When a nonpolar o-phase (Pbcn) ZrO<sub>2</sub> (101) film with 5 layers of metal ions and vacuum on both sides (indexed on a 5.0 × 5.6 × 5.2 Å cell, bare) is calculated with HSE06 on r2SCAN+rVV10 geometries (remark: not checked against measurements; the Pbcn crystal isn't quite a minimum; the film left that phase as it relaxed, and what it became depends on the search; the k-mesh can miss a band edge), the ionisation energy (face with the higher vacuum level) is 7.71 eV, the ionisation energy (face with the lower vacuum level) is 6.66 eV, the electron affinity (face with the higher vacuum level) is 2.84 eV, the electron affinity (face with the lower vacuum level) is 1.78 eV and the computed band gap (counting any surface states) is 4.88 eV.
We ran r2SCAN+rVV10//rev-vdW-DF2 on H atom adsorbed on Ru(0001) at a Si precoverage of 15.7 nm⁻² (1.59 nm² cell) (remark: the same calculation in rev-vdW-DF2 missed its lab check on clean surfaces; the search may have missed a lower arrangement of the layer; the clean surface's cell may differ in width) and found that its change in adsorption energy from the clean surface (positive if weaker) is 0.22 eV.
We ran r2SCAN-D4/SMD//B3LYP-D4 on the breaking of the Ge-Si bond in a cluster model of SiGe, Ge(SiH<sub>3</sub>)(OH)<sub>2</sub>-SiH<sub>3</sub>, on reaction with HF<sub>2</sub>⁻ in the aqueous phase (2 further explicit waters, etchant at 1 mol/L, associative path) (remark: this method missed its lab check) and found that its Gibbs energy of the reactant complex relative to the separated reactants (25 °C) is 11.3 kJ/mol, its Gibbs energy of the first transition state relative to the separated reactants (Ge-F forms and 3 H transfers, 25 °C) is 46.2 kJ/mol, its Gibbs energy of the intermediate relative to the separated reactants (adduct, 25 °C) is 33.2 kJ/mol, its Gibbs energy of the second transition state relative to the separated reactants (Ge-Si breaks and 2 H transfers, 25 °C) is 131.9 kJ/mol and its Gibbs energy of the product complex relative to the separated reactants (25 °C) is -28.5 kJ/mol.
We ran PBEsol ΔSCF on r2SCAN geometries on an O atom (bonded to 2 Si at 1.62 to 1.72 Å and 1 Mo at 2.42 Å; 2.3 Å into the amorphous SiO2 from the electrode's outer plane) in a stack of Mo(110)/a-SiO<sub>2</sub>/Mo(110) MIM structure with 1.8 added oxygen atoms per nm² (remark: atoms' shifts narrowly missed their lab check; one small model of the interface; the stack has a lower, rebuilt form; the oxide's binding energies are probably too high) and found that its core-level O 1s binding energy (from the Fermi level, calibrated to one measured line) is 532.37 eV.
We ran harmonic transition-state theory on optB88-vdW//rev-vdW-DF2 on the reaction SiI2OH* → SiIOH* + I* on Si-terminated tetragonal WSi2(112) (remark: the same calculation in rev-vdW-DF2 missed its lab check on barriers; the saddle has no imaginary mode on a rigid slab) and found that its log10 of the forward rate constant in s⁻¹ (200 °C) is 12.3, its log10 of the forward rate constant in s⁻¹ (300 °C) is 12.3, its log10 of the forward rate constant in s⁻¹ (400 °C) is 12.3 and its log10 of the backward rate constant in s⁻¹ (300 °C, per site at unit coverages) is 9.0.
We ran a collision-limit estimate on PBE0-D3(BJ) on the gas-phase reaction SiMe3I → SiMe2I + Me (remark: not checked against measurements) and found that its log10 of an upper bound on the high-pressure rate constant in s⁻¹ (200 °C) is -21.3, its log10 of an upper bound on the high-pressure rate constant in s⁻¹ (300 °C) is -14.3 and its log10 of an upper bound on the high-pressure rate constant in s⁻¹ (400 °C) is -9.4.
We ran r2SCAN on an O atom (bonded to 3 In and 1 Zn; 3.21 Å from the defect) at an O vacancy holding one H (charge +1; as H on metal; the missing O was bonded to 3 In and 1 Zn; nearest metals Zn at 1.9 Å, In at 2.2 Å, In at 2.4 Å, In at 2.6 Å and In at 3.5 Å) in amorphous mixed oxide of indium, gallium and zinc in the atomic proportions 2:1:1 (remark: such values missed their lab check; a learned potential made the glass; the sign means little, as η is near 1) and found that its quadrupole coupling C_Q of ¹⁷O is -2.41 MHz and its field-gradient asymmetry η is 0.99.
When an O atom (bonded to 1 In, 1 Ga and 2 Zn; 3.07 Å from the defect) at an O vacancy holding one H (charge -1; as H on metal; the missing O was bonded to 2 In, 1 Ga and 1 Zn; nearest metals Zn at 1.9 Å, Ga at 2.0 Å, In at 2.6 Å, In at 2.8 Å and Ga at 3.2 Å) in low-density a-InGaZnO<sub>4</sub> (ρ = 5.53 g/cm³) is calculated with LAK on r2SCAN geometries (remark: such values missed their lab check; a learned potential made the glass; metals trap two of the electrons, and in HSE06 such forms are almost never as stable as charge +1), the quadrupole coupling C_Q of ¹⁷O is -1.46 MHz.
When wz-Zn<sub>0.67</sub>Mg<sub>0.33</sub>O with Y and compensating vacancies on 4.17% and 2.08% of the cation lattice sites, respectively (stress-free, one quasi-random Zn29Mg16Y2O48 cell, lowest unconstrained path found for polarization reversal in 48 formula units) is calculated with HSE06 on r2SCAN+rVV10 geometries, the computed band gap (at the transition state) is 3.34 eV.
When an In atom (bonded to 6 O; 3.07 Å from the defect) at interstitial H (charge +1; as a hydroxyl; nearest metals Zn at 2.4 Å, Zn at 2.4 Å, Zn at 2.5 Å, Zn at 2.7 Å and Zn at 2.8 Å) in amorphous mixed oxide of indium, gallium and zinc in the atomic proportions 1:1:4 is calculated with HSE06 on r2SCAN geometries (remark: such values missed their lab check, which had only other elements; a learned potential made the glass), the quadrupole coupling C_Q of ¹¹⁵In is 295 MHz.
When interstitial H in beta-Si3N4 in P63/m (net spin 0 μB at charge +1 and 1 μB at charge 0, in a metastable form at charge +1) is calculated with r2SCAN (remark: one charge is never the lowest (negative U)), the mass-weighted displacement ΔQ between the charge states (+1/0) is 1.92 amu^½ Å and the largest displacement of an atom between the charge states (+1/0) is 1.17 Å.
When hafnium-site vanadium in polar orthorhombic HfO<sub>2</sub> in Pca2<sub>1</sub>, orthorhombic is calculated with DD-RSH-CAM (remark: this method missed its lab check on levels), the zero phonon line (electron capture at charge 0) is 4.45 eV, the relaxation energy (electron capture at charge 0) is 1.69 eV, the mean phonon energy (electron capture at charge 0) is 75 meV, the lower bound on the Huang Rhys factor (electron capture at charge 0) is 22.4, the classical barrier to nonradiative capture (electron capture at charge 0) is 1.13 eV and the emission peak if radiative (electron capture at charge 0) is 2.76 eV.
We ran ωB97X-D3(BJ) on the gas-phase insertion ScCl3 + SiH2 → Sc(SiH2Cl)Cl2 (remark: the bond is only partly broken in the product) and found that its Hirshfeld charge on the Sc in the product is 0.49 e and its Hirshfeld charge on the Si in the product is 0.17 e.
We ran r2SCAN on an O atom (bonded to 1 Ga and 2 Zn; to 1 In, 1 Ga and 1 Zn without the defect; 1.48 Å from the defect) at interstitial H (charge -1; as a hydroxyl; nearest metals Zn at 2.4 Å, Zn at 2.6 Å, Ga at 2.7 Å, In at 2.8 Å and In at 2.8 Å) in amorphous mixed oxide of indium, gallium and zinc in the atomic proportions 4:2:3 (remark: not checked against measurements; a learned potential made the glass; metals trap two of the electrons, and in HSE06 such forms are almost never as stable as charge +1; without the cell's charged background, about 0.2 eV higher per unit of positive charge; with the core hole its sign may differ) and found that its initial-state O 1s binding-energy shift (relative to its element's mean in the defect-free film) is 0.17 eV and its initial-state O 1s binding-energy shift (relative to the same atom without the defect) is 0.01 eV.
We ran rev-vdW-DF2 on a 4-atom Pt cluster on Si(111), with one CH3 on each top Si atom (lowest form found, unreacted with the surface) (remark: the same calculation in r2SCAN+rVV10 missed its lab check; includes a reaction with the surface; rests on an intact structure that is metastable against reacting with the surface) and found that its binding energy per atom against isolated adatoms (positive if bound) is -0.84 eV.
We ran transition-state theory on optB88-vdW//r2SCAN+rVV10 on pyridine adsorbed on methyl-functionalized amorphous SiO<sub>2</sub> (model of SiOCH) with 2.8 Si-CH<sub>3</sub>/nm² and 1.4 OH/nm² (1.45 nm² cell) (remark: not checked against measurements; one patch of a glass that a learned potential made; the slab may have a lower form) and found that its Arrhenius activation energy of molecular desorption (250 °C) is 0.88 eV, its log10 of the rate constant of molecular desorption in s⁻¹ (150 °C) is 6.1, its log10 of the rate constant of molecular desorption in s⁻¹ (250 °C) is 8.1, its log10 of the rate constant of molecular desorption in s⁻¹ (350 °C) is 9.4 and its log10 of the rate constant of molecular desorption in s⁻¹ (450 °C) is 10.4.
We ran r2SCAN on a Zn atom (bonded to 4 O; 3.48 Å from the defect) at interstitial H (charge -1; as H on metal; nearest metals Zn at 1.7 Å, Zn at 1.9 Å, Zn at 2.3 Å, Zn at 2.6 Å and Zn at 3.1 Å) in amorphous In-Zn mixed oxide with a molar In-to-Zn ratio of 1:5 (remark: such values missed their lab check; a learned potential made the glass; usually not the lowest form at this charge) and found that its quadrupole coupling C_Q of ⁶⁷Zn is 34.4 MHz and its field-gradient asymmetry η is 0.16.
When thermal ALD of Mo on Mo(110) from Mo(PhEt)2, then H2O (doses: 10 Pa for 2 s then 100 Pa for 10 s, with 5 s purges, PhEt: ethylbenzene) is calculated with a mean-field microkinetic model on optB88-vdW//rev-vdW-DF2 (worse than guessing on published processes) (remark: this model missed its lab check; the model has no sink for the precursor's carbon, so any that stays limits growth; saturation is unsure, as dense layers rebuild the surface; no growth of Mo, with solid C favoured; that may be false, as this functional puts deposition too far uphill), the net Mo growth per cycle (200 °C) is 0.00 atoms/nm² and the net Mo growth per cycle (300 °C) is 0.017 atoms/nm².
When the gas-phase ligand exchange SnCl4 + SiH3N(CH3)2 → Sn(N(CH3)2)Cl3 + SiH3Cl is calculated with transition-state theory with Eckart tunneling on ωB97M-V//ωB97X-D3(BJ) (remark: not checked against measurements), the log10 of the reaction probability per collision (100 °C, high-pressure limit) is -10.9, the log10 of the reaction probability per collision (200 °C, high-pressure limit) is -9.9, the log10 of the reaction probability per collision (300 °C, high-pressure limit) is -9.3 and the log10 of the reaction probability per collision (400 °C, high-pressure limit) is -8.8.
When the reaction Ti(N(CH3)2)2(NH3)Cl* → Ti(N(CH3)2)2(HCl)(NH2)* on N/Ti-terminated TiN(100) is calculated with optB88-vdW//rev-vdW-DF2 (remark: this method puts whole depositions too far uphill), the reaction energy (each species adsorbed separately) is 1.65 eV.
When a Zn atom (bonded to 4 O; 2.48 Å from the defect) at an O vacancy (charge 0; the missing O was bonded to 1 Ga and 3 Zn; nearest metals Zn at 1.5 Å, Ga at 1.7 Å, Zn at 1.8 Å, Zn at 2.5 Å and Ga at 3.3 Å) in amorphous Ga-Zn mixed oxide with a molar Ga-to-Zn ratio of 1:1 is calculated with HSE06 on r2SCAN geometries (remark: such values missed their lab check; a learned potential made the glass), the quadrupole coupling C_Q of ⁶⁷Zn is 28.7 MHz.
When the gas-phase dissociation GeH(NH2)3 → Ge(NH2)3 + H is calculated with r2SCAN-D4//ωB97X-D3(BJ) (remark: not checked against measurements), the bond dissociation energy at 0 K is 3.23 eV.
When a metal-ferroelectric-metal stack of (001)-oriented P4mm KNbO<sub>3</sub> and Ir(001) electrodes at zero bias (17 cation planes thick, ending in NbO2, fcc Ir strained to fit the film, abrupt single-domain model, planes counted from the interface that the polarization points away from) is calculated with r2SCAN+rVV10 (remark: not checked against measurements), the mean cation Bader charge in cation plane 1 is 2.54 e, the mean cation Bader charge in cation plane 2 is 0.83 e, the mean cation Bader charge in cation plane 3 is 2.86 e, the mean cation Bader charge in cation plane 4 is 0.83 e, the mean cation Bader charge in cation plane 5 is 2.86 e and the mean cation Bader charge in cation plane 6 is 0.83 e.
When conversion of the ring species cyclo[CH(SiCl<sub>3</sub>)CHCHCHCH]* to cyclo[CH(SiCl<sub>2</sub>)CHCHCHCH]* with release of Cl* onto Co/Si-terminated CoSi(100) is calculated with harmonic transition-state theory on rev-vdW-DF2 (remark: this method missed its lab check on barriers; DFT didn't follow the whole path), the log10 of the forward rate constant in s⁻¹ (200 °C) is 4.9, the log10 of the forward rate constant in s⁻¹ (300 °C) is 6.2, the log10 of the forward rate constant in s⁻¹ (400 °C) is 7.0, the log10 of the backward rate constant in s⁻¹ (300 °C, per site at unit coverages) is -3.7 and the log10 of the reaction probability per collision from the gas (300 °C) is 0.0.